Simulation summary

BEEF-vdW run on Ba2Ag5SbSe5S (#8) finished: volume = 26.8 Å³/atom
SevenNet-0 (machine-learned potential) run on CaIn3Zn (#107) finished: lowest optical-branch frequency at the BZ center (negative for an imaginary mode) = 28.35 cm-1
TASK run on BaSrMgAs2 (Cmc21) finished: m_e* = 0.38 m0
GW (G0W0@r²SCAN) run on Mg2NBr (#160) finished: calculated band-gap energy = 3.36 eV